| formula | case | functional | remark | result |
|---|---|---|---|---|
| single F-for-O substitution in a low-density model of amorphous InGaZnO4 at 4.75 g/cm³ | charge -1, as a fluoride ion, with two electrons trapped near it, with F bonded to Zn at 2.05 Å, Zn at 2.07 Å, In at 2.22 Å | DFT (r2SCAN) | a learned potential made the glass; in a larger cell the conduction band may take its electrons | highest harmonic wavenumber of the defect's atoms, with the host held 338 cm-1; Bader charge of that F -0.80 e |
| substitutional F on the O site in amorphous In-Ga-O (In:Ga = 1:1) | charge +1, as a fluoride ion, with F bonded to Ga at 1.85 Å, In at 2.21 Å, In at 2.38 Å | DFT (r2SCAN) | a learned potential made the glass | highest harmonic wavenumber of the defect's atoms, with the host held 526 cm-1; Bader charge of that F -0.79 e |
| Cl on O's site in amorphous In-Ga-Zn oxide (In:Ga:Zn = 1:1:2) | charge +1, as a chloride ion, with Cl bonded to Zn at 2.30 Å, Zn at 2.41 Å, In at 2.52 Å | DFT (r2SCAN) | a learned potential made the glass | highest harmonic wavenumber of the defect's atoms, with the host held 285 cm-1; Bader charge of that Cl -0.64 e |
| substitutional F on the O site in amorphous In-Zn-O (In:Zn = 1:3) | charge -1, as a fluoride ion, with two electrons trapped near it, with F bonded to Zn at 2.04 Å, In at 2.25 Å, Zn at 2.39 Å, In at 2.52 Å | DFT (r2SCAN) | a learned potential made the glass; in a larger cell the conduction band may take its electrons | highest harmonic wavenumber of the defect's atoms, with the host held 332 cm-1; Bader charge of that F -0.83 e |
| F interstitial in amorphous In-Ga-Zn-O (In:Ga:Zn = 10:1:1) | charge -1, as a fluoride ion, with F bonded to In at 2.03 Å, In at 2.08 Å | DFT (r2SCAN) | a learned potential made the glass | highest harmonic wavenumber of the defect's atoms, with the host held 550 cm-1; Bader charge of that F -0.78 e |